Calculated properties

F2HNa [P6_3/mmc, No. 194] by rev-vdW-DF2 → ΔEf -2.05 eV atom⁻¹; vs experiment: F2HNa (R-3m): formation enthalpy = -915.1 kJ/mol (298 K)
Ga(IO3)3 [P63] by r2SCAN → electronic dielectric permittivity εel (r2SCAN meta-GGA) 3.84
PNH2Br3 [P1] by r2SCAN → V/N 23.5 Å^3/atom
Gd2Rh3Si5 [Ibam] by r2SCAN → density 7.70 g cm⁻³, energy relative to the most stable decomposition products -18 meV per atom, E_coh 5.77 eV atom⁻¹, total density of states (TDOS) at EF 0.40 per eV per atom
TlMnO3 [Pnma] by r2SCAN+U → density 8.95 g cm⁻³, energy relative to the most stable decomposition products 46 meV per atom, total density of states (TDOS) at EF 0.13 per eV per atom
Cu2Co(CN)3 [Cmc21] by r2SCAN → magnetization M 0.00 μB/atom
Ru3S3Sb2Te [Pc, No. 7] by PBE → density 7.42 g cm⁻³, energy relative to the most stable decomposition products 80 meV per atom, E_coh 4.50 eV atom⁻¹
F5RbTl4 [I4/m, No. 87] by PBE0 → V/N 22.7 Å^3/atom
B2Ca3Ni6 [R-3m, No. 166] by PBE → V/N 15.3 Å^3/atom
As2Yb3 [R-3, No. 148] by r2SCAN → magnetization M 0.01 μB/atom
H6LaNaOs [F-43m, No. 216] by r2SCAN → magnetization M 0.00 μB/atom
FFe3O4 [C2/c, No. 15] by r2SCAN → computed band-gap energy 1.07 eV
Cl4MnNa2 [Pbam, No. 55] by r2SCAN → density 2.56 g cm⁻³, energy relative to the most stable decomposition products 6 meV per atom, E_coh 3.40 eV atom⁻¹; vs experiment: density = 2.53 g/cm³ (Sr2PbO4 type, single crystal, flotation in toluene)
O8Re2Zn [P-3m1, No. 164] by optB86b-vdW → density 5.35 g cm⁻³, energy relative to the most stable decomposition products -77 meV per atom; vs experiment: O8Re2Zn (phase not stated): density = 5.46 g/cm³
Ba2CuO6Ta [Fm-3m, No. 225] by r2SCAN → density 7.79 g cm⁻³, E_coh 5.90 eV atom⁻¹
V4InGeC2 [P-6m2] by r2SCAN → density 6.91 g cm⁻³, energy relative to the most stable decomposition products 18 meV per atom, E_coh 5.51 eV atom⁻¹, total density of states (TDOS) at EF 0.52 per eV per atom